First-principles data

Compound; Space group; System; Method; Remark; Result
ScBaTe3; C2/m; -; HISS+SOC; -; "calculated smallest direct gap 1.848 eV; directionally averaged hole effective mass (harmonic mean) 0.939 m_e"
In2ZnBa4; I4/mmm; -; HSEsol; -; DOS within ~0.4 eV of EF 0.761 states/eV per atom
AgNiSc2; P4/mmm; -; BEEF-vdW; doubtful: it includes the strain energy of another functional's geometry; ΔEf -0.37 eV atom⁻¹
ZnFrAs; P63/mmc; -; optB88-vdW; -; calculated energy gap between occupied and unoccupied states 0.000 eV
HgK2Te2; C2/m; (010)-oriented surface, 3.5 Å film; HISS; -; electron affinity 2.28 eV
Ni2PtCoFe2; P4mm; -; r2SCAN; -; "DOS within ~0.2 eV of EF 0.812 states/eV per atom; DOS spin polarization near EF -64.12 %; highest spin moment of any atom 2.962 μ_B"
SnIn2ZnSb4; I-42m; (100)-oriented surface, 16.0 Å film; r2SCAN; -; surface energy 0.70 J m⁻²
Bi2RhY; C2/m; -; HSE06; -; DOS within ~0.2 eV of EF 0.502 states/eV per atom